Simulation summary

We ran r2SCAN on an O vacancy with added S near the interface of amorphous Al2O3 on amorphous InGaZnO4 (0.4 Å into the amorphous Al2O3 from interface 2) (remark: one site in one model; includes a wider rearrangement of the stack; an unsure charge correction; a lower structure may be missing; not checked against measurements) and found that its E_b(S) at constant q = +2 (vs. free S atom, E_b > 0 means bound) is 2.84 eV, its E_b(S) at E_F = E_V of a-InGaZnO4 (vs. free S atom, E_b > 0 means bound) is 2.84 eV, its detachment energy of sulfur as a free atom when the Fermi level lies at midgap of amorphous InGaZnO4 is 2.84 eV and its energy released on binding a free S atom, with the Fermi level at the conduction-band minimum of amorphous InGaZnO4 is 2.84 eV.

When model 2 of the a-SiO2/a-InGaZnO4 interface with a nearby O vacancy and added S (distance from interface 1 into the amorphous InGaZnO4: 0.5 Å) is calculated with r2SCAN (remark: one site in one model; includes a wider rearrangement of the stack; not checked against measurements), the E_b(S) at constant q = +1 (vs. free S atom, E_b > 0 means bound) is 3.82 eV and the E_b(S) at constant q = 0 (vs. free S atom, E_b > 0 means bound) is 5.48 eV.

We ran HSE06 on an O vacancy with added S near the interface of amorphous HfO2 on amorphous InGaZn4O7 (0.2 Å into the amorphous HfO2 from interface 1) (remark: one site in one model; the defect moves or rebonds away from this site; a lower structure may be missing; includes a wider rearrangement of the stack; not checked against measurements) and found that its E_b(S) at constant q = +2 (vs. free S atom, E_b > 0 means bound) is 0.80 eV, its E_b(S) at E_F = E_V of a-InGaZn4O7 (vs. free S atom, E_b > 0 means bound) is 5.77 eV and its detachment energy of sulfur as a free atom when the Fermi level lies at midgap of amorphous InGaZn4O7 is 3.30 eV.